Calculated properties

With PBEsol+DMFT, we obtain for CuTi$_{4}$InSe$_{8}$ (space group No. 119) a largest local d moment surviving at long times in the paramagnet of 0.495 μB and a largest equal-time local magnetic moment of any d shell of 1.585 μB.